Calculated properties

crystal	space group	system	functional	calculated band gap [eV]
(110)-oriented tetragonal CuAu₃Hf₂ surface	P4mm	4.9 Å film	r²SCAN+rVV10	0.00
(110)-oriented L21 AlCo₂Ta surface	-	8.3 Å film	DFT (LDA)	0.00
monoclinic CaSr₂GeTe₄	P2/m	-	hybrid DFT (HSE06)	2.42
monoclinic TiAg₂Cu₂Te₄	C2	-	SCAN	1.06
trigonal CdCaCs₂I₆	P3̄m1	-	hybrid DFT (HSE06)	3.40
K3RbGe2I8	Amm2	-	hybrid DFT (HSE06)	1.43
(010)-oriented orthorhombic AuCaSr₂ surface	Pnma	10.3 Å film	HSE12s	0.00
AuTa	-	(101) thin film, about 12 Å thick ({111} on the underlying cubic axes)	hybrid DFT (HSE06)	0.00
trigonal AgAu	P3̄m1	-	hybrid DFT (HSE06)	0.00
orthorhombic NiBeMg₅O₈	Immm	-	hybrid DFT (HSE06)	3.25
rhombohedral CdZnCo₈Si₆	R3	-	DFT (r2SCAN)	0.00
orthorhombic Pt₃Nb	Pmmn	-	N12	0.00
(010)-oriented monoclinic W₂Ta₂C₃Si surface	C2/m	4.6 Å film	HSE12s	0.00
rhombohedral ZnRh₂Ba	R3m	-	MS-B86bl	0.00
(100)-oriented tetragonal RhLaSiN surface	P4/nmm	7.9 Å film	hybrid DFT (HSE06)	0.00
(110)-oriented tetragonal AuMoTi₂ surface	P4/mmm	4.5 Å film	hybrid DFT (HSE06)	0.00